Computed values

Crystal & Space group & Case & Functional & Remark & E$_{form}$ [eV] \\
\hline
orthorhombic Cd$_3$ZnSSe$_3$ & #38 & neutral $\mathrm{V_{Se}}$ (next to 3 Cd and 1 Zn), supercell size: 32 atoms, reference: pure elements & hybrid DFT (HSE06) & doubtful: it includes the strain energy of another functional's geometry & 2.93 \\